DFT results

crystal; space group; case; theory; remark; result
TaP; I41md; free-standing 0.57 nm thick (001) film, 4 atomic layers, unlike faces with the top one Ta-terminated, with 9 N atoms/nm² adsorbed in an ordered layer on the top face; RPBE on rescaled r2SCAN geometries; not checked against measurements; adsorption energy per N atom (against ½ N2, negative if bound, without zero-point energy) -0.82 eV
amorphous In-Zn oxide (In:Zn = 1:3); -; "O atom (of a hydroxyl; neighbours Zn at 2.00 Å (which has 4 O), Zn at 2.08 Å (4 O), Zn at 2.10 Å (4 O); H at 0.972 Å; 0.97 Å from the defect) at interstitial H (charge -1; as a hydroxyl; nearest metals In at 2.5 Å, Zn at 2.5 Å, Zn at 2.6 Å, Zn at 2.6 Å and Zn at 2.7 Å)"; DFT (r2SCAN); "not checked against measurements; a learned potential made the glass; it may ionize in a larger cell; metals trap two of the electrons, and in HSE06 such forms are almost never as stable as charge +1; includes a lasting rearrangement of the glass; without the cell's charged background, about 0.2 eV higher per unit of positive charge; with the core hole its sign may differ"; "initial-state O 1s binding-energy shift (relative to its element's mean in the defect-free film) 1.12 eV; initial-state O 1s binding-energy shift (relative to the same atom without the defect) 0.88 eV"
O_i in a-In-Ga-Zn-O (In:Ga:Zn = 10:1:1); -; -; HISS; "a learned potential made the glass; not checked against measurements; it may sooner change its charge at most sites; a lower hop is often missed"; "standard deviation over sites of the lowest single-hop barrier (charge -2, the spare oxide ion moves on) 0.37 eV; standard deviation over sites of the lowest single-hop barrier (charge 0, the O-O bond passes to another pair of O) 0.37 eV"
TaN; P-6m2; Ar trapped at a vacancy of N, Ar next to 6 Ta and 8 N; PBEsol on rescaled r2SCAN geometries; "not checked against measurements; the small cell strains the interstitial, raising its energy; a lower, broken-up form of the interstitial isn't counted"; "binding energy of interstitial Ar to the vacancy (positive if they attract, without zero-point energy) 7.80 eV; binding energy of interstitial Ar to the vacancy (positive if they attract, with zero-point energy from r2SCAN) 7.80 eV"
GeO2 on (001) germanium; -; "O atom (bonded to 2 Ge at 1.76 Å with an angle of 125°; 4.2 Å from the defect's centre; 5.0 Å into the amorphous GeO2 from the interface) at a Ge dangling bond (backed by three O) (charge -1; 3.4 Å into the amorphous GeO2 from the interface) in a stack"; hybrid DFT (HSE06); one small model of the interface; intrinsic-atomic-orbital (IAO) charge of O (ground state) -0.82 e
ScAl; Pm-3m; Mo on the Sc site; DFT (r2SCAN); -; "Bader charge of Mo -1.59 e; magnetic moment of Mo 1.36 μB; relaxation volume -7.2 Å³; shortest Mo-Al distance 2.75 Å; shortest Mo-Sc distance 3.37 Å"
Hf0.5Zr0.5O2/SiO2 on Si(001); -; "interstitial H (charge +1; 7.8 Å into the Si from the Si/SiO2 interface at the channel's lower face; nearest its centre are H at 0.0 Å, Si at 1.6 Å and Si at 1.6 Å) in a stack"; PBEsol on HSE06 geometries; "atoms' shifts narrowly missed their lab check; one small model of the interface"; initial-state Si 2p binding-energy shift caused by the defect (one atom 4.1 Å from the defect's centre) 0.26 eV
amorphous GaZnO_x (Ga/Zn = 1/5); -; "O atom (bonded to 1 Ga and 3 Zn; 3.63 Å from the defect) at an O vacancy (charge +2; the missing O was bonded to 2 Ga and 1 Zn; nearest metals Zn at 2.3 Å, Ga at 2.9 Å, Ga at 2.9 Å, Zn at 3.0 Å and Zn at 3.2 Å)"; LAK on r2SCAN geometries; "such values missed their lab check; a learned potential made the glass; includes a lasting rearrangement of the glass"; quadrupole coupling C_Q of ¹⁷O -2.47 MHz
wurtzite ZnO with 8.33% of the anions replaced by Se; -; stress-free Zn48O44Se4 supercell, coherent polarization reversal via the layered hexagonal structure; DFT-PBEsol; "the same calculation in r2SCAN+rVV10 missed its lab check; real films switch at far lower fields"; "intrinsic coercive field from the path's steepest slope (forward) 24.1 MV/cm; intrinsic coercive field from the path's steepest slope (backward) 24.1 MV/cm"
reaction Ru(chd)(CO)3* → Ru(cyclo[CH2CHCHCHCHCH])(CO)3* + H* on Ru(10-11); -; chd: 1,3-cyclohexadiene; harmonic transition-state theory on optB88-vdW//rev-vdW-DF2; "the same calculation in rev-vdW-DF2 missed its lab check on barriers; an adsorbate's ring lies on the surface, and has nearly left its metal"; log10 of the backward rate constant in s⁻¹ (300 °C, per site at unit coverages) 2.8
monoclinic ZrO2; P21/c; Mn on the Zr site, charge +2, spin 1/2, about C1 symmetry, nucleus: O with 1 Mn at 1.84 Å and 2 Zr at 2.11 to 2.19 Å, 1.84 Å from the atom with the most spin; hybrid DFT (HSE06); "the ground state is unsure; may be spin-contaminated"; "isotropic ¹⁷O hyperfine coupling a 3.33 MHz; axial ¹⁷O hyperfine coupling b (A∥ = a + 2b) 14.4 MHz; quadrupole coupling eQVzz/h of ¹⁷O -4.70 MHz; field-gradient asymmetry η 0.17; net spin on the atom (in its Voronoi cell) 0.015 electrons; net s spin on the atom (in its PAW sphere) -0.001 electrons"
uncoated GaN(10-10) substrate; -; ordered monolayer of the carboxylic acid C12H25NO2 (R-COOH → RCOO* + H*, R = 11-aminoundecyl, H* on a surface anion); rev-vdW-DF2; "not checked against measurements; a small difference, which magnifies errors"; "reaction energy per added molecule (on going from 2.43 to 3.04 per nm², negative if favourable) -4.6 eV; reaction energy per added molecule (on going from 3.04 to 4.06 per nm², negative if favourable) -3.0 eV"
association complex formed by NbHF4 and BH3 in the gas phase before they exchange ligands to yield NbH2F3 and BH2F; -; multiplicity: singlet; PW6B95-D3(BJ)//ωB97X-D3(BJ); not checked against measurements; enthalpy at 298 K relative to the separated reactants -119.3 kJ/mol
clean (100) surface of MgO; -; reaction H2O → OH* + H* (dissociative adsorption), surface cell area 1.41 nm²; rev-vdW-DF2//r2SCAN+rVV10; not checked against measurements; adsorption energy before reaction (negative if bound) -0.54 eV
alpha-Al2O3; -; Si on the Al site, spin state with total moment 1 μB for defect charge 0 and 0 μB for defect charge -1, metastable form of the defect at charge 0; HISS; "it has rearranged away from the named sites; one charge is never the lowest (negative U)"; "mass-weighted displacement ΔQ between the charge states (0/-1) 1.94 amu^½ Å; largest displacement of an atom between the charge states (0/-1) 0.18 Å"
wurtzite GaN with Zn on 8.33% of the cation sites and Hf on 8.33% of the cation sites; -; (0001) film at +2% biaxial strain, one quasi-random Ga40Zn4Hf4N48 cell, uniform polarization reversal through the layered hexagonal structure; DFT (LDA); "the same calculation in r2SCAN+rVV10 missed its lab check; real films switch at far lower fields"; "intrinsic coercive field from the path's steepest slope (forward) 30.0 MV/cm; intrinsic coercive field from the path's steepest slope (backward) 30.1 MV/cm"
amorphous 1:4:1 indium-gallium-zinc oxide; -; "O atom (bonded to 1 In and 2 Ga; 3.49 Å from the defect) at an O vacancy holding one H (charge -1; as H on metal; the missing O was bonded to 2 Ga and 1 Zn; nearest metals Zn at 1.6 Å, Ga at 1.7 Å, Ga at 1.9 Å, Ga at 3.2 Å and Ga at 3.2 Å)"; DFT (r2SCAN); "such values missed their lab check; a learned potential made the glass; metals trap two of the electrons, and in HSE06 such forms are almost never as stable as charge +1"; "quadrupole coupling C_Q of ¹⁷O 4.26 MHz; field-gradient asymmetry η 0.43"
W2C; P-31m; vacancy-mediated migration of Zr, W-site substitutional–vacancy pair, vacancy also on the W site; DFT (r2SCAN); this method missed its lab check; activation energy of diffusion at a fixed vacancy concentration 3.02 eV
diamond-cubic Ge; -; defect pair of Ga on a lattice site and C on a lattice site, at the measured lattice, charge -1, C3v symmetry, atom: the defect's C, with 3 Ge and 1 Ga as neighbours; DFT (r2SCAN); -; "on-site force constant (stiffest axis, with all other atoms held) 11.3 eV/Å²; on-site force constant (middle axis, with all other atoms held) 11.3 eV/Å²; on-site force constant (softest axis, with all other atoms held) 11.3 eV/Å²"
trisilylamine adsorbed on fluorinated anatase TiO2(101), with 5.2 terminal F and 5.2 bridging F per nm²; -; not dissociated, surface concentration 0.86E14 cm-2; r2SCAN+rVV10; "the gap nearly closes, so it's sensitive to the cell and method; at best metastable, as a reacted form is lower in r2SCAN+rVV10"; shortest nonbonded distance from adsorbate Si to surface F 3.17 Å
cubic Y2O3; Ia-3; Cu on the Y site, Y sublattice position coordinated by 6 O atoms, mean separation 2.28 Å, total spin magnetization 2 μB (charge state +2), 1 μB (charge state +1); hybrid DFT (HSE06); "the same atoms are lower as another defect; such values missed their lab check"; "effective phonon energy (charge +2, along the +2/+1 configuration coordinate) 33 meV; relaxation energy (charge +1, from the geometry of charge +2) 1.17 eV; Huang Rhys factor (charge +1, from the geometry of charge +2) 28; effective phonon energy (charge +1, along the +2/+1 configuration coordinate) 36 meV; emission width at 0 K (electron capture at charge +2) 0.49 eV"
surface reaction SiH3CH3_ad → SiH2CH3_ad + H_ad on Si-terminated Mo3Si(110) in the presence of 5.9 coadsorbed I per nm²; -; 1.35 nm² surface supercell; r2SCAN+rVV10//rev-vdW-DF2; "the same calculation in rev-vdW-DF2 missed its lab check on clean surfaces' barriers; the layer rearranges into a higher form than its reference, and a lower one may exist; getting through the layer probably has a higher barrier; it binds differently on the clean surface"; energy of the transition state less that on the clean surface, both relative to the gas 1.42 eV
the gas-phase protolysis Ta(CH3O)4(NH2) + NH3 → Ta(CH3O)3(NH2)2 + CH3OH; -; -; ωB97X-D3(BJ); -; "reaction entropy at 298 K and 1 bar 9.4 J/(mol K); zero-point contribution to the reaction enthalpy 1.3 kJ/mol"
diamond cubic Si; -; defect pair of a Mn interstitial and Au on a lattice site, net spin moment: 3 μB for charge +1, 4 μB for charge 0; HISS; "may be a broken-symmetry spin state; such values missed their lab check"; "relaxation energy (charge +1, from the geometry of charge 0) 0.11 eV; Huang Rhys factor (charge +1, from the geometry of charge 0) 5.6; effective phonon energy (charge +1, along the +1/0 configuration coordinate) 20 meV; relaxation energy (charge 0, from the geometry of charge +1) 0.11 eV; Huang Rhys factor (charge 0, from the geometry of charge +1) 5.5; effective phonon energy (charge 0, along the +1/0 configuration coordinate) 20 meV"